formula  space group  case  theory  defect formation enthalpy ΔH<sub>f</sub> [eV]
Mo<sub>2</sub>W<sub>3</sub>TaN<sub>6</sub>  Cm  neutral missing Mo atom (v<sub>Mo</sub>) (site 1 of 2), pure-element reservoirs, 36-atom supercell  r²SCAN  -2.2
HfIr2In  I4/mmm  neutral Ir-on-Hf antisite, 32-atom cell, from the pure elements  PET-OMat-S (machine-learned potential)  3.1